Computed values

According to DFT-r2SCAN, O on N's site with added H near the interface of Si3N4 on the polar faces of GaN (6.0 Å into the GaN from interface 2, the N face, (000-1), of GaN against Si3N4) (remark: one site in one model; shallow levels aren't counted) has a charge state with minimum formation energy at the GaN VBM of 2 e and a thermodynamically stable charge state at EF = E_CBM in GaN of 0.00 e.
According to TASK, a V_O–2H complex near the Al2O3/GaN(0001) interface (1.1 Å into the amorphous Al2O3 from interface 1, the Ga face, (0001), of GaN against Al2O3) (remark: one site in one model; shallow levels aren't counted; the passivant doesn't stay bonded at the defect; includes a wider rearrangement of the stack) has a charge state with minimum formation energy at the GaN VBM of 4 e and a thermodynamically stable charge state at EF = E_CBM in GaN of 0.00 e.